Simulation summary

a regular Si-Si bond with added H and OH near the interface of nitrided SiO2 on Si(001), 1.2 Å into the Si from interface 1 by HSE06 (remark: one site in one model; one charge is only metastable; a lower structure may be missing; includes a wider rearrangement of the stack; this method missed its lab check) -> thermodynamic charge-state transition energy (+2/0) from the top of the silicon valence band -0.52 eV, thermodynamic charge-state transition energy (+1/0) from the top of the silicon valence band -2.06 eV
O vacancy with added H near the interface of La-doped HfO2/SiO2 on Si(001), 0.2 Å into the amorphous HfO2 from interface 2, the first interface of SiO2 with HfO2 by TASK (remark: one site in one model; the passivant doesn't stay bonded at the defect; includes a wider rearrangement of the stack; its depth differs with its charge; the same calculation in HSE06 missed its lab check) -> thermodynamic charge-state transition energy (+3/+1) from the top of the silicon valence band 0.00 eV